With HSE06-D3(BJ)//r²SCAN+rVV10, we obtain for the etch step (*Si)2(*SiCl)SiCl + HF(g) → (*Si)2SiClF + *SiHCl (HF breaking the Si-Si dimer bond) on Si(100)-(2×1), with one Cl on each dimer atom (1.18 nm² cell) (remark: r2SCAN+rVV10 missed its lab check on barriers) an activation energy Ea with respect to the adsorbed reactant state of 1.79 eV, a ΔETS vs. isolated reactants of 1.66 eV and a reverse barrier of 2.08 eV. Calculations on the ligand transfer F* + Al(CH3)3 → CH3* + AlF(CH3)2, which hands CH3 to a top Si atom (originally bonded to 3 O and 1 F) on low-cristobalite SiO₂(101) with 4.9 F per nm² (1.63 nm² surface cell) with RPBE//r²SCAN+rVV10 (remark: r2SCAN+rVV10 missed its lab check on barriers; a higher saddle may lie on the way) yield an energy barrier from the adsorbed state of 0.79 eV, a ΔETS (relative to the separated reactants) of 0.96 eV, a reverse barrier height referenced to the adsorbed products of 1.48 eV and an effective activation energy Ea,eff (largest uphill climb from any state to a later one, desorption included) of 0.96 eV. Calculations on the reaction CH3* + H* → CH4(g) (recombinative desorption) at two neighbouring top atoms (Si-CH3 and Ge-H) on hydrogen-passivated silicon (111) surface outside the reaction site (1.15 nm² surface cell) with r²SCAN+rVV10 (remark: this method missed its lab check on barriers; a state with two lone dangling bonds may have a lower, spin-polarized form) yield a reaction barrier of 2.82 eV and an Eb,rev referenced to the adsorbed products of 1.07 eV. With r²SCAN+rVV10, we obtain for the reaction CF3C2H4SH → C3H4F3S* + H* (by S-H scission, on the surface's metal atoms) on bare TiN(100) (1.16 nm² cell) (remark: this method missed its lab check on barriers; a structure isn't fully relaxed) a reaction barrier from the adsorbed state of 0.56 eV and a saddle-point energy relative to the isolated reactants of -0.43 eV. Calculations on the etch step *MoOCl + *Cl → MoOCl2(g) (the Mo is an adatom, and takes Cl from the terrace) on Cl-covered Mo(110) (5.4 Cl atoms per nm² on the terrace) (1.12 nm² surface cell) with r²SCAN+rVV10 (remark: not checked against measurements) yield an activation energy Ea of 0.34 eV and a reverse barrier height referenced to the adsorbed products of 0.11 eV. With RPBE//r²SCAN+rVV10, we obtain for the reaction MoOCl4 → MoOCl3* + Cl* on disordered RuO₂ on Ru(0001) with an OH density of 3.8 nm⁻² (ruthenium native-oxide model) (1.57 nm² supercell) (remark: r2SCAN+rVV10 missed its lab check on barriers; a lower path may exist; a structure isn't fully relaxed; includes a rearrangement of the surface; its electronic state is in doubt; one patch of a glass that a learned potential made) a reaction barrier from the adsorbed state of 0.26 eV. With r²SCAN+rVV10, we obtain for the etch step HCl(g) → Cl (on 1 Ga) + H (on 1 As) (HCl splitting its H-Cl bond, starting over Ga and As) on bare GaAs(110) (1.35 nm² cell) (remark: not checked against measurements; a barrierless path may exist; a lower path may exist) an activation energy Ea with respect to the adsorbed reactant state of 0.37 eV, a ΔETS vs. isolated reactants of 0.04 eV, a reverse barrier of 1.34 eV and a largest energy rise from any state to a later one on the reaction profile (overall barrier) of 0.37 eV. Calculations on the reaction MoO2Cl* → MoO2* + Cl* (further dissociation; following MoO2Cl2 → MoO2Cl* + Cl*; the grafted Mo is bonded to three Pt of the surface) on bare Pt(111) (1.07 nm² cell) with RPBE//r²SCAN+rVV10 (remark: not checked against measurements; its electronic state is in doubt) yield a reaction barrier of 0.71 eV and a reverse barrier of 0.04 eV. Calculations on the reaction C2H2(g) → C2H2* (addition to dangling bonds; one C atom bonds to the bare site) at a bare C atom at a step's edge on 4H-SiC(0001) with bilayer-height steps and H termination away from the reaction site (adjacent C-H group, surface supercell of 2.62 nm²) with RPBE//r²SCAN+rVV10 (remark: r2SCAN+rVV10 missed its lab check on barriers) yield an energy barrier measured from the adsorbed state of 0.52 eV, an energy of the transition state above the separated reactants of 0.61 eV, a reverse barrier of 0.87 eV and a maximum uphill energy along the reaction pathway, from any state to any later one of 0.61 eV. With r²SCAN+rVV10, we obtain for the etch step CH3F(g) → CH3 (on 3 Cu) + F (on 3 Cu) (CH3F breaking its C-F bond) on Cu (111) surface, no adsorbates (0.88 nm² surface cell) (remark: not checked against measurements) an energy barrier from the adsorbed state of 1.27 eV, a ΔETS (relative to the separated reactants) of 0.99 eV, a reverse barrier of 1.93 eV and an effective activation energy Ea,eff (largest uphill climb from any state to a later one) of 1.27 eV. Calculations on the reaction Al(CH3)3(g) + H* → Al(CH3)2* + CH4(g) (exchange with a surface group; the molecule's C atom bonds to the surface group's H atom, and the rest of the molecule stays on the surface) at a surface P atom on H:GaP(001)-2×2 (one H atom per surface dimer, 1.18 nm² supercell) with rev-vdW-DF2//r²SCAN+rVV10 (remark: not checked against measurements) yield an energy barrier measured from the adsorbed state of 0.80 eV, an energy of the transition state above the separated reactants of -0.12 eV and an Eb,rev referenced to the adsorbed products of 0.93 eV. Calculations on the reaction C3H9Si* + H2 → C3H10Si + H* at a full inhibitor layer of (dimethylamino)trimethylsilane (bound by SiMe3(NMe2) + H* → SiC3H9* + C2H7N; 2.0 per nm²) on β-Si₃N₄(0001) with 6.0 × 10¹⁴ cm⁻² OH and 6.0 × 10¹⁴ cm⁻² NH (1.50 nm² supercell) with r²SCAN+rVV10 (remark: this method missed its lab check on layers' densities and losses; the slab has a lower form) yield a reaction barrier from the adsorbed state of 2.62 eV, a saddle-point energy relative to the isolated reactants of 2.60 eV, a reaction energy with the products still adsorbed, referenced to the separated reactants of 0.98 eV, a net reaction energy with reactants and products at infinite separation of 1.42 eV and an energy cost of desorbing the volatile by-product of 0.44 eV. Calculations on the etch step CH3Cl(g) → CH3 (on 1 N) + Cl (on 1 Ga) (CH3Cl breaking its C-Cl bond) on clean GaN(10-10) surface (0.99 nm² surface cell) with rev-vdW-DF2//r²SCAN+rVV10 (remark: not checked against measurements) yield an activation energy Ea with respect to the adsorbed reactant state of 1.33 eV, a ΔETS vs. isolated reactants of 0.59 eV and a reverse barrier of 2.89 eV. Calculations on the reaction O-H* + Ru(dmbd)(CO)3 → O-Ru(CO)3(dmbd·H)* (Ru(dmbd)(CO)3 = tricarbonyl(2,3-dimethylbutadiene)ruthenium) on a-HfO₂ (6.7 OH/nm²) (1.19 nm² supercell) with HSE06-D3(BJ)//r²SCAN+rVV10 (remark: r2SCAN+rVV10 missed its lab check on barriers; a lower path may exist; one patch of a glass that a learned potential made) yield a reaction barrier from the adsorbed state of 1.91 eV and a saddle-point energy relative to the isolated reactants of 0.60 eV. With optB88-vdW//r²SCAN+rVV10, we obtain for the reaction MoCl4* + H2 → MoHCl3* + HCl on hydroxylated monoclinic ZrO2(-111), with 4.5 bridging OH per nm², carrying the product of MoCl5 → MoCl4* + Cl* (1.33 nm² supercell) (remark: not checked against measurements; an unconfirmed saddle; the precursor's own reaction is doubtful; the reference surface relaxed to a lower form) a reaction barrier from the adsorbed state of 1.43 eV and a saddle-point energy relative to the isolated reactants of 1.29 eV. With PBE0-D3(BJ) on r²SCAN+rVV10 geometries, we obtain for the reaction Si-O + HF → Si-F + H-O of one molecule with one Si-O bond in amorphous-phase Zn₂SiO₄ (one reaction site chosen for a low transition state: 1.64 Å bond, attacked Si 4-fold coordinated by O, leaving O linked to 1 Si and 2 Zn, making angles of 108° and 125° with the bond) (remark: barely checked against measurements; a learned potential made the glass; other bonds change too; probably about 0.2 eV too low, to judge by coupled cluster on molecules; the search is unsure in glasses with a metal; the molecule is no longer intact at the start; a higher saddle may lie on the way) a transition-state energy above the molecule's lowest state beside the bond of 0.64 eV.